First-principles data

RuCp2 adsorbed on GaN(0001), with H on three in four of the top Ga atoms, molecularly adsorbed at 0.95 per nm²
functional: r2SCAN+rVV10
remark: the slab has an unscreened polarization field; a bond of the surface opens
deformation energy of the surface: 0.44 eV
deformation energy of the adsorbate: 0.33 eV
interaction energy of the deformed adsorbate and surface: -1.67 eV
nonlocal dispersion term of the adsorption energy: -0.54 eV

amorphous In-Zn oxide (In:Zn = 1:3), O atom (bonded to 1 In and 3 Zn; 2.92 Å from the defect) at an O vacancy holding one H (charge +1; as H on metal; the missing O was bonded to 4 Zn; nearest metals Zn at 1.9 Å, Zn at 2.0 Å, Zn at 2.1 Å, Zn at 2.7 Å and Zn at 3.4 Å)
functional: r2SCAN
remark: not checked against measurements; a learned potential made the glass; without the cell's charged background, about 0.2 eV higher per unit of positive charge; with the core hole its sign may differ
initial-state O 1s binding-energy shift (relative to its element's mean in the defect-free film): -0.07 eV
initial-state O 1s binding-energy shift (relative to the same atom without the defect): 0.07 eV

reaction Al(CH3)3* → Al(CH3)2* + CH3* on Al-terminated γ-TiAl(110) precovered with 8.8 Cl per nm², supercell area of 1.37 nm²
functional: rev-vdW-DF2
remark: this method puts whole depositions too far uphill; the surface itself rearranges; the layer rearranges into a lower form than its reference; an adsorbed state may be short-lived; the layer has a lower arrangement that the search missed; the search may have missed a lower arrangement of the layer; may include a further rebuilding of the surface; the layer is metastable
reaction energy (each species adsorbed separately): -0.56 eV

RhCl(PF3)2(a) → RhCl(PF3)(a) + PF3(a) on chlorine-precovered rhodium (211) at 5.6 Cl nm⁻², supercell area of 1.78 nm²
functional: rev-vdW-DF2
remark: this method missed its lab check on clean surfaces' barriers
energy of the transition state relative to the gas-phase reactant: -2.88 eV

diffusion of subsurface B toward the Ru(10-11) surface, 1.5 B/nm², subsurface (≤ 2.15 Å deep) → surface, most stable site of each
functional: RPBE + harmonic transition-state theory on rescaled rev-vdW-DF2 geometries and vibrations
remark: not checked against measurements; a host atom moved far off its site
log10 of the rate constant in s⁻¹ (200 °C): 8.4
log10 of the rate constant in s⁻¹ (300 °C): 9.2
log10 of the rate constant in s⁻¹ (400 °C): 9.8

otherwise hydrogen-terminated 4H-SiC(0001) surface with steps one bilayer high, reaction H(g) + NH2* → NH* + H2(g) (abstraction by a radical) at a surface C atom at a step's edge, neighbouring C atom carrying H, lateral cell area 2.62 nm²
functional: transition-state theory on RPBE//r2SCAN+rVV10
remark: r2SCAN+rVV10 missed its lab check on barriers
log10 of the rate of crossing the barrier in s⁻¹ (from the gas at 1 Torr, per free site, 1100 °C): 5.2
log10 of the rate of crossing the barrier in s⁻¹ (from the gas at 1 Torr, per free site, 1350 °C): 5.2
log10 of the rate of crossing the barrier in s⁻¹ (from the gas at 1 Torr, per free site, 1600 °C): 5.3

intermediate of the gas-phase ligand exchange Co(acac)2 + SiH2I2 → Co(acac)I + SiH2IOC(CH3)(CHC(CH3)(O)), quartet, with both the old and the new bonds; acac: acetylacetonate
functional: PBE0-D3(BJ)//ωB97X-D3(BJ)
remark: not checked against measurements
enthalpy at 298 K relative to the separated reactants: 2.5 kJ/mol

first transition state in the aqueous oxidation of the Si-H bond of Si(OSiH3)(SiH3)2-H (a cluster model of silicon's native oxide) by peracetic acid with HF, 3 further explicit waters, etchant at 1 mol/L, its parts already together, multistep oxidation; at this point: Si-O forms and 3 H transfers
functional: ωB97M-V/SMD//B3LYP-D4
Si-H Wiberg bond order (bond to the leaving group): 0.79
intrinsic atomic orbital charge on the central Si: 0.69 e
intrinsic atomic orbital charge on the leaving H: -0.24 e
Si-O Wiberg bond order (forming bond): 0.24